DFT-PBEsol gives V_{W}⁰ (14-fold site) in ordered W0.5Mo0.5 (R3) (32-atom simulation cell, W-rich chemical potentials) a defect formation energy of 3.67 eV.

DFT-r2SCAN gives SrAgIn2 (Cmcm) a cell length a of 4.816 Å, a lattice parameter b of 11.27 Å and a c-axis length of 7.662 Å.